At the r²SCAN level, an ordered alloy with Te substituting for 1 of 16 W atoms in tungsten (W) (Im$\bar{3}$m, cubic) (neutral W15Te cell of symmetry Pm-3m) (remark: good to about 1 Å³) shows a volume change per Te atom relative to the pure host of 3.2 Å³.